Within r2SCAN, a (01-1)-oriented surface of Sc$_2$Si$_2$O$_7$ (P-1, no. 2) is found to have an E$_{surf}$ of 1.00 J m-2.

A (11-21)-oriented surface of CaCdSn intermetallic (P-62m, no. 189) was studied in r2SCAN, where its E$_{surf}$ equals 0.72 J m-2.

Within r2SCAN, a (100)-oriented surface of pyrochlore Cd$_2$Ta$_2$O$_7$ (remark: may be polar) is found to have an E$_{surf}$ of 1.54 J m-2.

Within r²SCAN+rVV10, a (02-1)-oriented surface of magnesium zirconium oxide Mg$_2$Zr$_5$O$_{12}$ (P-1, no. 2) is found to have an E$_{surf}$ of 1.35 J m-2.

Within r2SCAN, the (001) surface of MgZrAg (P4/nmm) is found to have an E$_{surf}$ of 0.79 J m-2.

A (111)-oriented surface of stannite Cu$_2$BeSnS$_4$ was studied in r2SCAN (remark: may be polar), where its E$_{surf}$ equals 0.54 J m-2.

A (105)-oriented surface of Sc$_5$AsS$_4$ (Immm, no. 71) was studied in r2SCAN, where its E$_{surf}$ equals 0.64 J m-2.

A (102)-oriented surface of calcium cobalt arsenide CaCo$_2$As$_2$ (I4/mmm, no. 139) was studied in r2SCAN, where its E$_{surf}$ equals 0.94 J m-2.